DFT results

## TiCoRhGa (space group F4̄3m, no. 216)
r2SCAN meta-GGA results
dNN(Co–Ga): 2.59 Å
dNN(Ti–Co): 2.59 Å
dNN(Ti–Rh): 2.59 Å

## Mg₅Ga₃ (space group Cmmm, no. 65)
r2SCAN meta-GGA results
dNN(Mg–Ga): 2.80 Å

## Ba₂Mg₇H₁₈ (space group P1̄, no. 2)
r2SCAN meta-GGA results
dNN(Mg–H): 1.86 Å
dNN(Ba–H): 2.67 Å

## La₄PS₃ (space group I4/mmm, no. 139)
r2SCAN+rVV10 results
dNN(La–P): 2.92 Å
dNN(La–S): 2.95 Å

## Cr3CN (space group Cmcm)
r2SCAN meta-GGA results
dNN(Cr–N): 1.93 Å
dNN(Cr–C): 2.00 Å

## TlIn5S8 (space group Cm)
r2SCAN meta-GGA results
dNN(In–S): 2.44 Å
dNN(Tl–S): 3.24 Å

## C₈H₁₃F₂N₃O₃S (space group P2₁, no. 4)
r2SCAN+rVV10 results
dNN(H–O): 0.98 Å
dNN(H–N): 1.01 Å
dNN(H–F): 1.03 Å
dNN(C–H): 1.08 Å
dNN(C–O): 1.23 Å
dNN(C–N): 1.31 Å

## Ti2VAu (space group P4/mmm)
r2SCAN meta-GGA results
dNN(Ti–V): 2.70 Å
dNN(Ti–Au): 2.82 Å

## Ca₄Ga₂Sn₅ (space group P2/m, no. 10)
r2SCAN meta-GGA results
distance between nearest gallium atoms: 2.39 Å
dNN(Ga–Sn): 2.65 Å
distance between nearest tin atoms: 2.88 Å
dNN(Ca–Ga): 3.33 Å
dNN(Ca–Sn): 3.33 Å

## LaZnInS3 (space group Pnma)
r2SCAN meta-GGA results
dNN(Zn–S): 2.31 Å
dNN(La–S): 2.90 Å
dNN(In–S): 2.95 Å

## Ac₄Rh₃ (space group C2/m, no. 12)
r2SCAN meta-GGA results
dNN(Ac–Rh): 2.88 Å

## Cs₃NbCl₈ (space group P6₃mc, no. 186)
r2SCAN+rVV10 results
dNN(Nb–Cl): 2.37 Å
dNN(Cs–Cl): 3.16 Å

## Ta4GaGe (space group P4/mcc)
r2SCAN meta-GGA results
distance between nearest gallium atoms: 2.58 Å
distance between nearest germanium atoms: 2.58 Å
dNN(Ta–Ge): 2.68 Å

## SrCa₂BN₃ (space group P4/mmm, no. 123)
r2SCAN meta-GGA results
dNN(B–N): 1.35 Å
dNN(Ca–N): 2.27 Å
dNN(Sr–N): 2.60 Å

## KAuTe₂ (space group P4/mbm, no. 127)
r2SCAN+rVV10 results
dNN(Au–Te): 2.67 Å
dNN(K–Te): 3.65 Å

## La₂PS (space group P4/mmm, no. 123)
r2SCAN+rVV10 results
dNN(La–P): 2.97 Å
dNN(La–S): 2.97 Å

## UBr₂F₂ (space group C2/m, no. 12)
r2SCAN+rVV10 results
dNN(U–F): 2.26 Å
dNN(U–Br): 2.66 Å

## NiPd₂Al₃ (space group P4/mmm, no. 123)
r2SCAN meta-GGA results
dNN(Ni–Al): 2.51 Å
dNN(Pd–Al): 2.63 Å

## KBaOF (space group R3m, no. 160)
r2SCAN meta-GGA results
dNN(Ba–O): 2.55 Å
dNN(K–F): 2.77 Å

## Y₂NbRu₃ (space group Cmmm, no. 65)
r2SCAN meta-GGA results
dNN(Nb–Ru): 2.67 Å
dNN(Y–Ru): 2.80 Å

## AcH₃F₆ (space group R3m, no. 160)
r2SCAN meta-GGA results
dNN(H–F): 1.03 Å
dNN(Ac–F): 2.51 Å

## ThI₂Cl₂ (space group C2/m, no. 12)
r2SCAN+rVV10 results
dNN(Th–Cl): 2.78 Å
dNN(Th–I): 2.95 Å

## MgTaRu₂ (space group P4/mmm, no. 123)
r2SCAN meta-GGA results
dNN(Ta–Ru): 2.67 Å
dNN(Mg–Ru): 2.75 Å

## Ni₅P₄ (space group P6₃mc, no. 186)
r2SCAN meta-GGA results
dNN(Ni–P): 2.14 Å
distance between nearest phosphorus atoms: 2.18 Å